- ordered Mg0.5Zn0.5O [Cm, no. 8], neutral vacant O site (site 3 of 6), cell size N_atoms = 36: DFT (PBEsol) average outward relaxation of the first-neighbor shell around the defect -0.164 Å, largest displacement of a host atom 0.269 Å
- FePtNi6 [Fm-3m]: DFT (PBEsol) electronic density of states near the Fermi level (within about 0.4 eV) 1.150 states/eV per atom, spin polarization near the Fermi level -57.00 %, highest spin moment of any atom 2.975 μ_B
- ordered Si0.5Ge0.5O2 (100) [P21, no. 4], 13.0 Å thin film: DFT (PBEsol) EA 5.6 eV
- clinocervantite (antimony tetroxide), (001) facet, 9.2 Å thin film: SevenNet-l3i5 (machine-learned potential) specific surface energy 0.9 J m-2
- nickel monosilicide, slab cut parallel to the (100) plane, ca. 8 Å thick: DFT (PBE) lattice parameter a 3.391 Å, unit cell dimension b 5.602 Å, average nearest-neighbor distance 2.284 Å, thickness between the outermost atoms 6.739 Å
- HfZr2N4 [I-42d, no. 122]: DFT (PBE) (remark: doubtful: it includes the strain energy of another functional's geometry) mixing energy relative to Hf3N4 and Zr3N4 in the I-43d structure 0.886 meV per atom
- Ga2Al3P3As2 [Imm2], (100) surface, 7.9 Å film: PET-MAD-S 1.6 (machine-learned potential) specific surface energy 0.9 J m-2
- ScInF6 [R-3]: DFT (PBEsol) mean electronic dielectric constant ε∞ 2.242, direction-averaged n(0) 1.497, extraordinary minus ordinary refractive index 0.005
- TiNbRu4Al2 [R-3m, no. 166], substitutional Hf on the Nb site, 1 in every 4 substituted: r2SCAN+SOC substitutional energy 0.0 eV
- W3S5Te [Cm, no. 8], nanosheet, 1 ML: PET-MAD-S 1.6+D3(BJ) (machine-learned potential) enthalpy of formation -0.8 eV/atom
- YLuO3 (11-20) [P3m1, no. 156], 7.3 Å thin film: DFT (r2SCAN) specific surface energy 1.6 J m-2
- Zr4CoAu [I422], neutral Co-on-Au antisite, 24-atom cell: DFT (PBE) electronic density of states near the Fermi level (within about 0.4 eV) 1.336 states/eV per atom